First-principles data

formula  space group  case  theory  remark  result
an extra In atom in amorphous La2O3  -  charge +2, Fermi level at mid-gap, mean over cells' lowest sites  HSE06 on r2SCAN geometries  not checked against measurements; a learned potential made the glass; an electronic state is unsure; the glass settled further in some cells; this method may prefer other sites  solution energy (atomic In reference) -2.05 eV
rhombohedral IGZO (ZnInGaO4)  R3m  Au substitutional on In, ordered model, charge q = 0, n_def = 1×10²⁰ cm⁻³  PBEsol (partly with r2SCAN force constants) + T-matrix and Boltzmann transport  the same calculation in r2SCAN missed its lab check; the real, disordered material conducts heat much less well  in-plane (⊥ c) lattice thermal conductivity at room temperature 21.6 W/m·K; κph(300 K) along c 14.8 W/m·K
an extra Re atom in amorphous Ta40W35Si25  -  relaxed from the largest voids, mean over sites  r2SCAN  a learned potential made the glass  Bader partial charge of rhenium at rest, not at the saddle point -1.18 e; Bader volume of Re at its equilibrium site 19.0 Å3; magnetic moment of Re at its equilibrium site 0 μB; d_min(Re–X) at rest, X = any neighbouring atom 2.41 Å
homogeneous gas-phase protolytic reaction between SiCl4 and CH3CH2OH producing SiCl3OCH2CH3 and HCl  -  -  ωB97M-V//ωB97X-D3(BJ)  -  298 K reaction enthalpy -32.6 kJ mol⁻¹; ΔrG(100 °C, 1 bar) -29.7 kJ mol⁻¹; ΔrG(200 °C, 1 bar) -28.1 kJ mol⁻¹; ΔrG(300 °C, 1 bar) -26.5 kJ mol⁻¹; ΔrG(400 °C, 1 bar) -24.9 kJ mol⁻¹
CH3CH(CH3)NH* → CH3CH(CH3)N* + H* on the Al-terminated Ni2Al3(10-11) surface  -  -  harmonic transition-state theory on RPBE//rev-vdW-DF2  -  decadic logarithm of the forward rate coefficient in s⁻¹ at 200 °C -3.3; decadic logarithm of the forward rate coefficient in s⁻¹ at 300 °C -0.4; decadic logarithm of the forward rate coefficient in s⁻¹ at 400 °C 1.6; log10(k_rev/s⁻¹) at 300 °C, per site at unit coverages 0.0
4H-carborundum  P63mc  N-Ti pair (N_i–Ti_Si), 4H polytype, charge +2, spin 1/2, on the quasi-cubic site of Si, about Cs symmetry, nucleus: N with 1 C at 1.26 Å, 1 Si at 1.83 Å and 1 Ti at 2.15 Å, part of the defect and with the most spin  HSE06  -  net p-electron spin within the atom's projector augmented-wave sphere 0.378 electrons
aluminium nitride (AlN)  -  vacancy-Ca pair (V_Al–Ca_Al), N↑ − N↓ equivalent to 1 μB at q = +1 and 0 μB at q = 0  r2SCAN  the same atoms are lower as another defect; this method missed its lab check  transition level ε(+1/0) measured from the VBM 0.91 eV; transition level ε(+1/0) measured down from the CBM 4.00 eV
Al(N(CH3)2)(dmap) adsorbed on Al-terminated NiAl(100)  -  dmap: 1-dimethylamino-2-propoxide  rev-vdW-DF2  -  longest Al-N bond length in the adsorbate 2.09 Å; longest C-N bond length in the adsorbate 1.49 Å
4-atom Ti cluster on bare CoSi2(111), ending in a Si-Co-Si trilayer  -  unreacted with the surface  r2SCAN+rVV10  this method missed its lab check; the flat form isn't level  E(heaped or upright) − E(flat-lying) 4.56 eV
low-cristobalite SiO2(101) carrying 4.9 single (Q³) SiOH groups per 100 Å²  -  reaction O-H* + Ti(OMe)4 → O-Ti(OMe)3* + MeOH (first ligand exchange), periodic cell with a 1.63 nm² cross section  r2SCAN+rVV10  charges from the smooth valence density  q_Bader(reacting H) at the TS 0.64 e; q_Bader(reacting Ti) at the TS 2.27 e
(2×2)-O/Ru(0001), 0.25 ML in hcp hollow sites  -  band of the symmetric W-F stretch of F bonded to Ru and W (one mode per cell) at the reacting site after the step WF6 → WF5* + F*, lateral cell size 1.0 nm²  r2SCAN+rVV10  not checked against measurements; the product may have lower forms  per-cell infrared absorption intensity for light polarized normal to the surface 31 km/mol
polar orthorhombic (Pca21) ZrO2 with Mg on 3.12% of the cation sites and W on 3.12% of the cation sites  -  stress-free, single Zr30MgWO64 special quasirandom structure, collective polarization reversal through the Pbcm intermediate with oxygen crossing the cation planes  LDA  the same calculation in r2SCAN+rVV10 missed its lab check; real films switch at far lower fields  Ec,int from the path's maximum slope, forward direction 14.5 MV/cm; backward intrinsic coercive field (maximum-slope estimate from the switching path) 14.5 MV/cm